Calculations on a (1 0 0)-oriented CuAu-I ordered In0.5Ga0.5As surface (outermost layer InAs, subsurface GaAs, from the bulk band edges) with r²SCAN+rVV10 yield an ionization energy of 4.92 eV. With r²SCAN+rVV10, we obtain for a (2 0 1)-oriented Ag3VSe2S2 surface (space group Cmm2) (outermost layer 2 S, subsurface V, from the bulk band edges) an ionization energy of 5.90 eV.